Crystal; Case; Method; Remark; Ionisation potential of the dopant-side surface [eV]; E_vac − E_VBM at the far surface [eV]; Electron affinity χ on the dopant side [eV]; χ (surface far from the dopants) [eV]; Calculated VBM–CBM gap (counting any surface states) [eV]
vacuum-separated Hf0.5Zr0.5O2 (010) slab containing 6 cation planes and constructed from the non-centrosymmetric orthorhombic structure (space group Pca2_1); polar axis c, Hf and Zr in alternate planes, 2×1 cell, bare, doped with 1 Ge for Hf per 53 Å² cell, dopants in the outermost cation layer; one-shot HSE06 on r2SCAN+rVV10 orbitals and geometries; "not checked against measurements; the k-mesh can miss a band edge"; 8.60; 8.84; 3.20; 3.44; 5.4